Relaxed structures from a DFT study of W on Si's site at the Si core of the Frank partial of vacancy type in SiC (P63mc)

They can include metastable forms and reference structures, such as a clean host or a free molecule. Learned potentials proposed many of the starting structures, and made any amorphous part.

The defect in the dipole's cell (C360Si359W), relaxed in r2SCAN:
720
Lattice="15.9459 -19.0004 0.0069 16.0182 19.0004 0.1043 0 0 12.3107" pbc="T T T"
Si 21.259 -10.892 0.046
C 15.931 -9.074 0.031
C 21.243 -9.006 0.056
Si 19.465 -8.439 0.05
C 19.468 -6.552 0.075
C 14.192 -6.488 0.05
Si 15.977 -5.931 0.069
Si 21.221 -5.873 0.077
C 16.027 -4.06 0.106
C 21.234 -4.008 0.106
C 10.709 -3.707 0.067
Si 17.791 -3.44 0.111
Si 12.548 -3.336 0.104
C 8.991 2.863 0.12
Si 21.25 3.988 0.147
C 10.689 5.603 0.117
Si 7.116 5.74 0.068
C 21.276 5.85 0.106
C 16.01 5.931 0.125
Si 12.457 6.374 0.12
Si 17.77 6.572 0.116
C 7.122 7.645 0.067
C 12.465 8.254 0.098
C 17.767 8.465 0.091
Si 10.656 8.677 0.088
Si 15.99 9.081 0.091
C 10.653 10.561 0.065
C 26.613 -3.256 0.2
C 17.872 -1.566 0.15
C 12.693 -1.511 0.188
Si 10.983 -0.87 0.236
Si 16.133 -0.936 0.162
Si 21.356 -0.916 0.153
C 16.127 0.93 0.194
Si 19.541 1.55 0.223
Si 14.392 1.55 0.209
C 14.295 3.41 0.164
C 19.494 3.421 0.157
Si 10.735 3.744 0.155
Si 16.033 4.057 0.154
C 11.046 0.918 0.296
C 21.278 0.913 0.304
Si 9.226 1.023 0.399
Si 6.359 0.232 1.223
C 4.498 -0.356 1.344
C 25.265 0.457 1.345
C 8 -3.316 1.406
C 2.635 -2.899 1.443
Si 4.462 -2.304 1.417
Si 0.8 0.33 1.424
C 16.788 -16.748 1.468
C 18.618 -14.2 1.52
C 13.234 -14.035 1.5
Si 15.032 -13.486 1.512
Si 20.406 -13.521 1.549
C 15.04 -11.569 1.542
C 9.729 -11.099 1.517
Si 13.284 -10.821 1.536
C 7.943 -8.386 1.501
Si 11.511 -8.146 1.538
C 6.164 -5.673 1.476
Si 7.97 -5.223 1.462
Si 24.217 -1.094 1.546
C 30.909 -0.296 1.538
Si 27.196 0.54 1.48
C 6.352 2.284 1.48
Si 2.668 2.88 1.468
C 20.397 -11.593 1.576
Si 18.604 -10.998 1.563
C 18.592 -9.099 1.583
C 13.262 -8.93 1.554
C 23.916 -8.758 1.604
Si 16.824 -8.458 1.578
Si 22.11 -8.313 1.597
C 16.837 -6.569 1.605
C 22.107 -6.444 1.612
C 11.517 -6.265 1.556
Si 18.601 -5.939 1.616
Si 13.336 -5.832 1.592
Si 23.853 -5.719 1.601
C 18.636 -4.066 1.646
C 13.396 -3.983 1.639
C 23.848 -3.895 1.593
Si 20.385 -3.409 1.646
Si 9.818 -3.01 1.61
Si 25.49 -2.958 1.648
C 29.15 -2.911 1.579
C 27.37 2.524 1.562
Si 29.192 3.031 1.574
Si 8.04 3.305 1.633
Si 23.88 3.794 1.573
C 8.029 5.214 1.62
C 23.933 5.643 1.586
Si 25.754 6.003 1.6
Si 9.776 6.094 1.648
Si 20.415 6.508 1.643
C 9.794 7.978 1.63
Si 7.977 8.366 1.608
C 15.12 8.426 1.635
C 20.416 8.391 1.621
Si 23.993 8.724 1.608
Si 13.325 8.945 1.631
Si 18.654 9.079 1.625
C 13.311 10.849 1.607
C 18.64 10.978 1.606
Si 11.5 11.302 1.599
Si 22.201 11.417 1.602
Si 16.856 11.636 1.604
C 11.473 13.231 1.574
C 16.841 13.559 1.582
Si 13.212 14.103 1.573
Si 18.64 14.176 1.575
Si 14.999 16.765 1.563
Si 15.18 -3.418 1.65
C 15.277 -1.554 1.698
C 20.485 -1.547 1.685
Si 13.551 -0.915 1.725
Si 18.729 -0.938 1.695
Si 16.96 1.562 1.733
C 11.681 3.321 1.707
C 16.897 3.439 1.697
C 22.094 3.357 1.69
Si 13.411 3.99 1.698
Si 18.643 4.056 1.692
C 13.372 5.842 1.664
C 18.641 5.932 1.659
Si 15.124 6.538 1.659
C 9.952 -1.179 1.804
C 13.57 0.927 1.758
C 18.697 0.927 1.752
Si 11.831 1.506 1.809
Si 22.169 1.512 1.882
C 8.767 -0.069 2.047
C 7.285 -0.558 2.611
Si 24.484 1.275 2.829
Si 7.183 -2.509 2.9
Si 3.572 0.307 2.916
C 14.044 -16.688 3.003
Si 15.877 -16.095 3.012
C 15.914 -14.171 3.046
Si 12.382 -13.295 3.043
Si 8.845 -7.848 3.04
C 8.831 -5.949 3.018
Si 5.313 -4.946 3.007
C 5.35 -3.002 2.966
C 1.727 -0.322 2.953
C 28.066 -0.265 3.04
C 3.59 2.238 2.999
Si 5.407 2.907 3.027
Si 17.713 -13.556 3.062
C 17.714 -11.638 3.094
C 12.382 -11.383 3.07
Si 15.94 -10.969 3.087
Si 21.26 -10.889 3.123
Si 10.635 -10.568 3.059
C 15.931 -9.074 3.109
C 21.246 -9.001 3.131
C 10.597 -8.677 3.07
Si 14.174 -8.366 3.101
Si 19.467 -8.437 3.127
Si 24.792 -8.045 3.141
C 14.191 -6.488 3.128
C 24.792 -6.173 3.138
Si 15.976 -5.93 3.147
Si 10.659 -5.571 3.095
Si 26.513 -5.267 3.137
C 10.709 -3.707 3.145
Si 22.987 -3.321 3.136
Si 28.172 -2.325 3.103
C 23.146 -1.423 3.112
Si 29.97 0.361 3.072
C 24.701 3.093 3.094
Si 26.546 3.327 3.111
C 5.383 4.869 3.08
C 26.602 5.249 3.135
Si 7.117 5.742 3.145
Si 23.075 6.328 3.138
C 7.123 7.648 3.144
C 23.076 8.204 3.145
C 10.658 10.565 3.143
C 21.302 10.848 3.143
C 15.97 10.985 3.146
Si 14.169 11.558 3.142
Si 19.537 11.588 3.141
C 14.14 13.5 3.119
C 19.528 13.508 3.119
Si 15.928 14.192 3.117
C 15.92 16.121 3.099
Si 17.74 16.753 3.085
C 19.473 -6.55 3.151
Si 21.228 -5.87 3.153
C 16.025 -4.06 3.184
C 21.249 -4.003 3.173
Si 17.788 -3.439 3.19
Si 12.548 -3.336 3.182
C 26.501 -3.337 3.151
C 17.87 -1.565 3.228
Si 16.131 -0.935 3.239
Si 21.352 -0.916 3.229
C 8.991 2.863 3.198
C 14.295 3.411 3.242
C 19.494 3.422 3.235
Si 10.735 3.745 3.233
Si 21.25 3.989 3.225
Si 16.033 4.058 3.232
C 10.689 5.604 3.195
C 16.01 5.932 3.202
C 21.276 5.85 3.184
Si 12.457 6.376 3.198
Si 17.77 6.573 3.194
C 12.466 8.255 3.175
C 17.766 8.466 3.169
Si 10.657 8.681 3.165
Si 21.32 8.957 3.156
Si 15.989 9.081 3.169
C 12.692 -1.511 3.265
Si 10.982 -0.87 3.314
C 16.127 0.931 3.272
Si 14.391 1.551 3.287
Si 19.54 1.551 3.301
C 11.046 0.918 3.373
C 21.277 0.914 3.382
Si 9.226 1.023 3.477
Si 6.359 0.231 4.301
C 4.498 -0.356 4.421
C 25.259 0.459 4.422
C 16.786 -16.751 4.545
Si 7.97 -5.223 4.539
C 8 -3.316 4.484
C 2.638 -2.9 4.52
Si 4.464 -2.305 4.494
Si 0.797 0.327 4.5
Si 2.667 2.878 4.546
C 18.618 -14.201 4.597
C 13.233 -14.036 4.577
Si 15.031 -13.487 4.59
Si 20.406 -13.52 4.625
C 15.039 -11.569 4.62
C 9.729 -11.098 4.595
Si 18.604 -10.998 4.639
Si 13.284 -10.821 4.613
C 13.262 -8.93 4.632
C 7.943 -8.386 4.579
Si 11.511 -8.146 4.616
C 11.516 -6.265 4.634
C 6.164 -5.673 4.553
C 29.12 -2.929 4.642
Si 24.222 -1.103 4.615
C 30.901 -0.303 4.613
Si 27.189 0.534 4.555
C 6.352 2.284 4.557
C 27.367 2.522 4.639
Si 14.984 16.759 4.63
C 20.397 -11.591 4.652
C 18.592 -9.099 4.659
C 23.919 -8.751 4.679
Si 16.825 -8.458 4.655
Si 22.112 -8.31 4.674
C 16.838 -6.569 4.682
C 22.111 -6.441 4.688
Si 18.603 -5.939 4.692
Si 13.335 -5.832 4.669
Si 23.858 -5.715 4.679
C 18.642 -4.066 4.721
C 13.395 -3.983 4.716
C 23.842 -3.894 4.676
Si 15.178 -3.418 4.728
Si 20.393 -3.407 4.72
Si 9.818 -3.01 4.688
Si 25.493 -2.974 4.668
Si 29.189 3.029 4.651
Si 8.04 3.305 4.71
Si 23.879 3.799 4.655
C 8.03 5.215 4.697
C 23.933 5.646 4.666
C 13.371 5.843 4.742
C 18.641 5.933 4.736
Si 25.754 6.004 4.678
Si 9.777 6.096 4.726
Si 15.125 6.538 4.737
Si 20.415 6.508 4.721
C 9.795 7.981 4.707
Si 7.978 8.37 4.684
C 15.121 8.425 4.713
C 20.416 8.391 4.699
Si 23.993 8.724 4.686
Si 13.327 8.944 4.71
Si 18.653 9.079 4.703
C 13.316 10.845 4.686
C 18.639 10.978 4.684
Si 11.506 11.299 4.681
Si 22.201 11.417 4.679
Si 16.855 11.636 4.682
C 11.492 13.214 4.67
C 16.838 13.558 4.66
Si 13.215 14.092 4.659
Si 18.639 14.176 4.653
C 15.276 -1.554 4.776
C 20.484 -1.546 4.76
Si 13.55 -0.915 4.803
Si 18.727 -0.938 4.771
C 13.57 0.927 4.835
C 18.696 0.927 4.829
Si 16.959 1.563 4.81
C 11.681 3.321 4.784
C 16.897 3.44 4.774
C 22.094 3.358 4.768
Si 13.411 3.991 4.775
Si 18.643 4.056 4.769
C 9.952 -1.179 4.882
Si 11.83 1.506 4.887
Si 22.168 1.512 4.96
C 8.767 -0.069 5.125
C 7.285 -0.558 5.689
Si 24.483 1.275 5.911
C 5.35 -3.002 6.044
Si 7.183 -2.509 5.978
C 1.727 -0.321 6.029
Si 3.573 0.307 5.993
C 14.045 -16.688 6.08
Si 15.877 -16.095 6.09
C 15.914 -14.171 6.124
Si 17.713 -13.556 6.139
Si 12.382 -13.295 6.121
C 12.382 -11.383 6.148
Si 10.635 -10.568 6.138
C 10.597 -8.677 6.148
Si 8.845 -7.848 6.117
C 8.831 -5.949 6.096
Si 5.313 -4.946 6.084
C 28.068 -0.264 6.114
Si 29.97 0.361 6.148
C 3.59 2.238 6.076
Si 5.407 2.907 6.104
C 17.714 -11.638 6.171
Si 15.94 -10.969 6.164
Si 21.26 -10.889 6.199
C 15.931 -9.074 6.186
C 21.246 -9.001 6.206
Si 14.174 -8.366 6.178
Si 19.467 -8.437 6.204
Si 24.791 -8.045 6.219
C 14.191 -6.488 6.205
C 19.473 -6.55 6.227
C 24.792 -6.173 6.217
Si 15.976 -5.93 6.223
Si 21.227 -5.87 6.23
Si 10.659 -5.571 6.173
Si 26.512 -5.264 6.214
C 21.249 -4.003 6.25
C 10.709 -3.707 6.223
Si 22.988 -3.321 6.215
C 26.501 -3.334 6.18
Si 28.173 -2.323 6.171
C 23.144 -1.422 6.181
C 24.7 3.093 6.172
Si 26.545 3.327 6.188
C 5.383 4.869 6.157
C 26.602 5.249 6.212
Si 7.117 5.742 6.222
Si 23.075 6.327 6.218
C 7.123 7.648 6.219
C 23.076 8.203 6.224
C 17.766 8.466 6.247
Si 10.657 8.682 6.245
Si 21.32 8.957 6.234
Si 15.989 9.082 6.247
C 10.658 10.566 6.224
C 21.302 10.848 6.221
C 15.969 10.986 6.226
Si 14.168 11.559 6.222
Si 19.537 11.588 6.219
C 14.139 13.502 6.206
C 19.528 13.508 6.196
Si 15.928 14.192 6.196
C 15.922 16.122 6.167
Si 17.74 16.753 6.158
C 16.025 -4.06 6.259
Si 17.788 -3.439 6.264
Si 12.548 -3.336 6.26
C 17.869 -1.565 6.305
C 12.693 -1.511 6.343
Si 16.131 -0.935 6.317
Si 21.35 -0.916 6.304
C 16.126 0.931 6.35
C 8.991 2.863 6.275
C 14.295 3.411 6.319
C 19.494 3.422 6.313
Si 10.735 3.745 6.31
Si 21.251 3.988 6.303
Si 16.033 4.058 6.31
C 10.689 5.604 6.272
C 21.276 5.85 6.262
C 16.01 5.932 6.28
Si 12.457 6.376 6.276
Si 17.77 6.573 6.272
C 12.465 8.256 6.253
Si 10.982 -0.87 6.392
Si 14.391 1.551 6.364
Si 19.539 1.55 6.378
C 11.046 0.918 6.451
C 21.275 0.914 6.459
Si 9.226 1.023 6.554
Si 6.359 0.232 7.378
C 4.498 -0.355 7.498
C 25.266 0.459 7.499
C 16.789 -16.748 7.623
C 6.164 -5.673 7.631
Si 7.97 -5.223 7.617
C 8 -3.316 7.561
C 2.635 -2.899 7.597
Si 4.462 -2.304 7.572
Si 0.801 0.331 7.577
Si 27.198 0.541 7.63
C 6.352 2.284 7.634
Si 2.669 2.88 7.623
C 18.618 -14.2 7.674
C 13.234 -14.035 7.654
Si 15.032 -13.486 7.667
Si 20.406 -13.52 7.702
C 15.04 -11.569 7.697
C 20.397 -11.592 7.728
C 9.729 -11.099 7.673
Si 18.604 -10.998 7.716
Si 13.284 -10.822 7.691
C 18.592 -9.099 7.735
C 13.262 -8.93 7.71
Si 16.824 -8.458 7.732
C 7.943 -8.386 7.656
Si 11.511 -8.146 7.694
C 11.517 -6.265 7.712
Si 13.336 -5.832 7.747
Si 25.489 -2.951 7.687
C 29.155 -2.908 7.703
Si 24.212 -1.091 7.684
C 30.911 -0.295 7.688
C 27.369 2.524 7.716
Si 29.192 3.031 7.729
Si 23.88 3.792 7.736
C 23.934 5.641 7.745
C 16.841 13.559 7.738
Si 13.21 14.107 7.745
Si 18.64 14.176 7.73
Si 15.002 16.767 7.697
C 23.916 -8.76 7.753
Si 22.11 -8.313 7.751
C 16.836 -6.569 7.758
C 22.106 -6.444 7.764
Si 18.601 -5.94 7.768
Si 23.852 -5.72 7.756
C 18.636 -4.067 7.795
C 13.396 -3.983 7.794
C 23.852 -3.896 7.759
Si 15.18 -3.418 7.805
Si 20.384 -3.409 7.793
Si 9.818 -3.01 7.765
C 20.483 -1.547 7.836
Si 18.727 -0.938 7.848
Si 8.04 3.305 7.788
C 22.094 3.355 7.846
Si 18.642 4.056 7.847
C 8.029 5.215 7.773
C 13.371 5.842 7.819
C 18.641 5.932 7.814
Si 25.754 6.002 7.756
Si 9.776 6.094 7.803
Si 15.124 6.539 7.815
Si 20.415 6.508 7.799
C 9.794 7.978 7.785
Si 7.976 8.365 7.76
C 15.119 8.427 7.791
C 20.416 8.391 7.777
Si 23.993 8.723 7.764
Si 13.324 8.947 7.788
Si 18.654 9.079 7.781
C 13.309 10.852 7.766
C 18.639 10.978 7.762
Si 11.497 11.308 7.766
Si 22.201 11.417 7.757
Si 16.856 11.637 7.759
C 11.466 13.241 7.771
C 15.277 -1.554 7.854
Si 13.551 -0.915 7.88
C 13.57 0.927 7.913
C 18.696 0.927 7.907
Si 16.959 1.562 7.888
C 11.681 3.321 7.862
C 16.897 3.439 7.852
Si 13.411 3.99 7.853
C 9.952 -1.179 7.96
Si 11.831 1.506 7.964
Si 22.169 1.508 8.036
C 8.767 -0.069 8.202
C 7.285 -0.558 8.767
Si 24.484 1.253 8.994
C 26.622 -3.218 9.127
C 5.349 -3.002 9.122
Si 7.183 -2.509 9.055
C 1.728 -0.32 9.107
Si 3.573 0.308 9.071
C 14.052 -16.679 9.158
Si 15.882 -16.089 9.168
C 15.916 -14.168 9.201
Si 17.714 -13.554 9.217
Si 12.381 -13.297 9.199
C 17.715 -11.637 9.248
C 12.381 -11.384 9.225
Si 15.94 -10.969 9.242
Si 10.635 -10.569 9.215
C 10.598 -8.677 9.226
Si 8.845 -7.848 9.195
C 8.831 -5.949 9.174
Si 5.313 -4.946 9.162
Si 28.245 -2.25 9.229
C 23.143 -1.422 9.247
C 28.102 -0.238 9.187
Si 29.985 0.378 9.224
C 3.591 2.239 9.153
Si 5.407 2.907 9.182
C 5.383 4.869 9.235
C 15.917 16.125 9.248
Si 17.739 16.755 9.238
Si 21.259 -10.892 9.276
C 15.931 -9.074 9.264
C 21.243 -9.006 9.282
Si 14.175 -8.366 9.256
Si 19.465 -8.439 9.281
Si 24.777 -8.064 9.3
C 19.468 -6.553 9.303
C 14.192 -6.488 9.283
C 24.755 -6.206 9.3
Si 15.977 -5.931 9.301
Si 21.22 -5.874 9.306
Si 10.66 -5.571 9.25
Si 26.447 -5.307 9.338
C 16.027 -4.06 9.338
C 21.233 -4.01 9.316
C 10.709 -3.707 9.301
Si 17.791 -3.44 9.343
Si 12.548 -3.336 9.337
Si 22.966 -3.312 9.288
C 24.7 3.077 9.255
Si 26.545 3.32 9.268
C 26.6 5.244 9.291
Si 7.116 5.74 9.299
C 21.276 5.849 9.34
Si 23.075 6.327 9.295
Si 17.77 6.572 9.349
C 7.122 7.645 9.297
C 23.076 8.203 9.301
C 12.465 8.254 9.331
C 17.766 8.466 9.324
Si 10.655 8.677 9.321
Si 21.32 8.956 9.311
Si 15.989 9.081 9.325
C 10.652 10.561 9.302
C 21.302 10.848 9.299
C 15.971 10.986 9.302
Si 14.171 11.558 9.299
Si 19.537 11.588 9.296
C 14.147 13.504 9.279
C 19.529 13.509 9.274
Si 15.931 14.195 9.272
C 17.872 -1.566 9.384
C 12.693 -1.511 9.421
Si 16.133 -0.936 9.395
Si 21.353 -0.915 9.38
C 16.127 0.93 9.428
Si 14.391 1.55 9.442
C 8.991 2.863 9.353
C 14.295 3.41 9.397
C 19.494 3.421 9.39
Si 10.735 3.744 9.388
Si 21.251 3.987 9.381
Si 16.033 4.057 9.387
C 10.689 5.603 9.35
C 16.01 5.931 9.357
Si 12.457 6.375 9.353
Si 10.983 -0.87 9.469
C 11.046 0.918 9.529
C 21.277 0.914 9.537
Si 19.541 1.55 9.456
Si 9.226 1.023 9.632
Si 6.359 0.232 10.456
C 8 -3.316 10.639
Si 4.462 -2.304 10.65
C 4.498 -0.355 10.576
C 25.261 0.408 10.578
C 16.79 -16.747 10.701
C 13.233 -14.036 10.732
Si 15.032 -13.486 10.745
C 7.943 -8.386 10.734
C 6.164 -5.673 10.709
Si 7.97 -5.223 10.695
C 2.635 -2.898 10.676
Si 0.802 0.331 10.656
Si 27.196 0.521 10.711
C 6.352 2.284 10.712
Si 2.67 2.88 10.701
C 18.619 -14.199 10.752
Si 20.406 -13.52 10.781
C 15.04 -11.569 10.775
C 20.398 -11.592 10.807
C 9.729 -11.1 10.751
Si 18.605 -10.998 10.795
Si 13.283 -10.822 10.769
C 18.592 -9.099 10.814
C 13.262 -8.93 10.787
C 23.908 -8.768 10.835
Si 16.825 -8.458 10.81
Si 22.102 -8.321 10.83
Si 11.511 -8.147 10.771
C 16.837 -6.569 10.837
C 22.086 -6.459 10.844
C 11.517 -6.265 10.789
Si 18.603 -5.94 10.847
Si 13.336 -5.832 10.825
Si 23.82 -5.713 10.834
C 23.753 -3.892 10.831
W 25.719 -3.162 10.815
Si 9.818 -3.01 10.843
C 29.132 -2.909 10.797
Si 24.224 -1.194 10.765
C 30.91 -0.293 10.768
C 27.368 2.515 10.794
Si 29.191 3.029 10.807
Si 23.88 3.793 10.812
C 23.933 5.642 10.821
Si 25.753 6.001 10.834
Si 7.974 8.36 10.84
Si 23.993 8.723 10.841
C 13.32 10.837 10.841
C 18.639 10.978 10.839
Si 11.512 11.285 10.836
Si 22.201 11.417 10.835
Si 16.856 11.637 10.837
C 11.516 13.2 10.825
C 16.841 13.56 10.815
Si 13.221 14.098 10.813
Si 18.64 14.177 10.808
Si 14.996 16.768 10.786
C 18.642 -4.067 10.876
C 13.396 -3.983 10.872
Si 15.181 -3.418 10.883
Si 20.394 -3.411 10.875
C 15.278 -1.554 10.932
C 20.492 -1.549 10.916
Si 18.732 -0.94 10.927
Si 8.04 3.305 10.866
C 11.681 3.32 10.939
C 16.897 3.439 10.93
C 22.094 3.355 10.924
Si 13.411 3.99 10.931
Si 18.643 4.056 10.925
C 8.029 5.214 10.852
C 13.372 5.842 10.897
C 18.641 5.932 10.892
Si 9.776 6.093 10.881
Si 15.126 6.536 10.892
Si 20.415 6.508 10.876
C 9.793 7.977 10.863
C 15.123 8.422 10.868
C 20.416 8.391 10.854
Si 13.33 8.938 10.865
Si 18.654 9.079 10.858
C 9.952 -1.179 11.037
Si 13.551 -0.915 10.958
C 13.57 0.927 10.991
C 18.698 0.926 10.985
Si 11.831 1.506 11.042
Si 16.961 1.561 10.966
Si 22.172 1.509 11.114
C 8.767 -0.069 11.28
C 7.285 -0.558 11.844
Si 7.183 -2.509 12.133
Si 3.573 0.308 12.149
Si 24.482 1.253 12.053
C 14.052 -16.68 12.236
Si 15.881 -16.09 12.245
Si 5.313 -4.946 12.24
C 5.349 -3.002 12.199
C 1.728 -0.32 12.186
C 3.591 2.239 12.232
C 15.916 -14.168 12.279
Si 17.714 -13.554 12.295
Si 12.381 -13.297 12.276
C 17.715 -11.637 12.327
C 12.381 -11.383 12.303
Si 15.94 -10.969 12.32
Si 10.635 -10.569 12.292
C 10.598 -8.677 12.303
Si 14.174 -8.366 12.334
Si 8.845 -7.848 12.273
C 8.831 -5.949 12.251
Si 10.66 -5.571 12.328
Si 26.462 -5.312 12.335
C 28.099 -0.242 12.28
Si 29.984 0.377 12.307
Si 5.407 2.907 12.26
C 24.702 3.079 12.324
Si 26.545 3.321 12.342
C 5.383 4.868 12.313
C 15.917 16.125 12.33
Si 17.738 16.755 12.317
Si 24.779 -8.061 12.371
C 24.761 -6.2 12.366
Si 22.967 -3.311 12.371
Si 28.235 -2.26 12.35
C 23.152 -1.423 12.353
C 26.601 5.245 12.368
Si 23.075 6.328 12.371
C 23.076 8.203 12.378
Si 21.32 8.957 12.389
C 21.302 10.848 12.376
C 15.971 10.986 12.38
Si 14.171 11.558 12.375
Si 19.537 11.588 12.374
C 14.146 13.503 12.354
C 19.529 13.509 12.352
Si 15.931 14.194 12.351
